First-principles data

According to PBEsol on HSE06 geometries, the N_i-Fe_Ga complex in hexagonal gallium nitride (charge 0, spin 2, about Cs symmetry, nucleus: Ga with 4 N at 1.92 to 1.93 Å, 3.34 Å from the atom with the most spin, mean of 2 alike) (remark: the isotropic part lacks core polarization) has an isotropic ⁶⁹Ga hyperfine coupling a of 19.7 MHz and an axial ⁶⁹Ga hyperfine coupling b (A∥ = a + 2b) of 1.81 MHz.

At the PBEsol on HSE06 geometries level, the Te_As-O_As complex in zincblende gallium arsenide (space group F-43m) (charge +1, spin 1/2, about C1 symmetry, nucleus: Ga with 1 O at 1.97 Å, 2 As at 2.44 to 2.48 Å and 1 Te at 2.74 Å, 3.84 Å from the atom with the most spin) (remark: this charge is never the stable one; the isotropic part lacks core polarization) shows an isotropic ⁶⁹Ga hyperfine coupling a of 217 MHz and an axial ⁶⁹Ga hyperfine coupling b (A∥ = a + 2b) of 4.24 MHz.

At the r²SCAN on HSE06 geometries level, N on P's site next to a vacancy of Ga in zinc-blende GaP (space group F-43m) (charge -1, spin 1, about C3v symmetry, nucleus: Ga with 4 P at 2.36 to 2.37 Å, 4.64 Å from the atom with the most spin, mean of 3 alike) (remark: the isotropic part lacks core polarization; in a test radical the isotropic part was over 25% off the all-electron value) shows an isotropic ⁶⁹Ga hyperfine coupling a of -5.45 MHz and an axial ⁶⁹Ga hyperfine coupling b (A∥ = a + 2b) of -0.19 MHz.

According to DD-PBE0 on HSE06 geometries, the Si_Ga-Be_Ga complex in monoclinic gallium oxide (charge +1, spin 1/2, on the Ga site with 4 O at a mean 1.84 Å and the Ga site with 4 O at a mean 1.84 Å, about Cs symmetry, nucleus: Ga with 6 O at 1.92 to 2.08 Å, 4.2 Å from the atom with the most spin, mean of 2 alike) (remark: the isotropic part lacks core polarization) has an isotropic ⁶⁹Ga hyperfine coupling a of -3.00 MHz and an axial ⁶⁹Ga hyperfine coupling b (A∥ = a + 2b) of 0.22 MHz.